Computed values

HSE predicts that Rb2NaMgF6 (Fm-3m) has a largest magnitude of the magnetisation integrated over one F-centred atomic sphere of 0.17 Bohr magnetons.
r²SCAN predicts that VPd5Au2 (#139) has an electric field gradient Vzz at Au of 2.48 ×10²¹ V/m² and an asymmetry parameter η of the Au EFG tensor of 0.01.
r²SCAN predicts that W2AlSi3 (#99) has a lowest plasmon excitation energy of 20.97 eV and a hyperbolic bandwidth of 0.00 eV.
r²SCAN + SOC predicts that ZrMnPd6 (#123) has a MCA constant of -0.26 MJ/m³ and a magnetic anisotropy energy (MAE) of -0.20 meV per magnetic atom.
r²SCAN predicts that the 197Au Mössbauer spectrum of CaMg4Au2 (P42/mnm) has a quadrupole splitting (QS) at the Au site of 1.44 mm/s, an electric field gradient Vzz at Au of 13.5 ×10²¹ V/m² and an asymmetry parameter η of the Au EFG tensor of 0.11.
r²SCAN with HSE06 band edges predicts that a Ge self-interstitial in Sr2Ge3O8 (#12) (in the growth that favours it most) has an E_f(q = +1, EF = E_VBM) of 0.71 eV.
r²SCAN + SOC gives LaHf2Fe9 (#166) an orbital moment of La for c-axis magnetisation of -0.004 Bohr magnetons, an orbital moment of Hf for c-axis magnetisation of -0.061 Bohr magnetons, a m_orb(La) for M ∥ a of -0.014 Bohr magnetons and a m_orb(Hf) for M ∥ a of -0.053 Bohr magnetons.
GW (G₀W₀@r²SCAN) gives CaCu2S2 (#164) a computed energy band gap of 2.46 eV.
r²SCAN gives 193Ir Mössbauer spectroscopy of Mg2IrPd (#123) a quadrupole splitting (QS) at the Ir site of -1.46 mm/s, an electric field gradient Vzz at Ir of -9.50 ×10²¹ V/m² and an asymmetry parameter η of the Ir EFG tensor of 0.00.
r²SCAN with HSE06 band edges predicts that interstitial Zn in Zn3BeSe4 (P-43m) has a ZPL for capture of a valence-band hole (initial charge state 0) of 1.91 eV, a relaxation energy for hole capture in charge state 0 of 0.52 eV, an average phonon energy for hole capture in charge state 0 of 29 meV and a luminescence band maximum for radiative capture of a hole by the defect with charge 0 of 1.39 eV.
r²SCAN + SOC predicts that Fe3Rh (#123) has an orbital moment of Rh for c-axis magnetisation of 0.061 Bohr magnetons and a m_orb(Rh) for M ∥ a of 0.061 Bohr magnetons.
r²SCAN+rVV10 with HSE06 band edges gives a Bi2OS2(001)/trigonal La2O3(0001) heterostructure a barrier height for holes going from Bi2OS2 to La2O3 of 1.19 eV and a barrier height for electrons going from La2O3 to Bi2OS2 of -3.42 eV.
r²SCAN predicts that V2RuIr (#63) has an electric field gradient Vzz at Ru of -1.96 ×10²¹ V/m².
r²SCAN shifted to the HSE06 gap predicts that KAlH2 (#63) has a coefficient of direct absorption for 589 nm light of 17 per μm.
r²SCAN + SOC predicts that Fr2KMn2F7 (I4/mmm) has an orbital moment of Mn for c-axis magnetisation of 0.002 Bohr magnetons and a m_orb(Mn) for M ∥ [1 −1 0] of 0.002 Bohr magnetons.
r²SCAN predicts that LaAu2Al (R-3m) has an absolute value of eQV_zz/h at the gold nucleus of 156 MHz and a max. NQR freq. (Au) of 78.1 MHz.
r²SCAN predicts that AlCr5Se8 (#216) has a TC of 505 K, a mean-field transition temperature TMF of 706 K, a Curie–Weiss temperature of 682 K, a magnon bandwidth of 192 meV, a magnon stiffness of 244 meV Å² and an exchange stiffness constant Aex of 5.6 pJ/m.
HSE predicts that a Sb self-interstitial in YSbS3 (#11) has an E(3+/+) - E_VBM of 0.62 eV and an E_CBM - E(3+/+) of 0.76 eV.
r²SCAN gives Ba6PtCu (#148) a density of states at the Fermi level with spin-orbit coupling of 0.77 per eV per atom.
r²SCAN+rVV10 predicts that BaAuBi2 (Cmcm) has an absolute value of eQV_zz/h at the gold nucleus of 120 MHz and a max. NQR freq. (Au) of 61.0 MHz.
r²SCAN predicts that LaRh2PtB (#123) has an electric field gradient Vzz at Rh of -3.58 ×10²¹ V/m².
r²SCAN + SOC predicts that CeFe4Al8 (#139) has an orbital moment of Ce for c-axis magnetisation of -0.093 Bohr magnetons, an orbital moment of Fe for c-axis magnetisation of 0.070 Bohr magnetons, a m_orb(Ce) for M ∥ [1 −1 0] of -0.073 Bohr magnetons and a m_orb(Fe) for M ∥ [1 −1 0] of 0.051 Bohr magnetons.
r²SCAN predicts that SrLa2Y (R-3m) has an asymmetry parameter η of the Y EFG tensor of 0.00.
r²SCAN predicts that 197Au Mössbauer spectroscopy of Pd3Au2In2 (#166) has a quadrupole splitting (QS) at the Au site of -1.11 mm/s, an electric field gradient Vzz at Au of -10.5 ×10²¹ V/m² and an asymmetry parameter η of the Au EFG tensor of 0.00.